DFT results

Compound  Space group  Theory  Elastic stiffness constant C11 [GPa]  Elastic stiffness constant C12 [GPa]  Elastic stiffness constant C13 [GPa]  Elastic stiffness constant C33 [GPa]  Elastic stiffness constant C44 [GPa]  Elastic stiffness constant C14 [GPa]
calcite-type ScBO3  R-3c  r²SCAN  351  136  113  215  82.2  30.7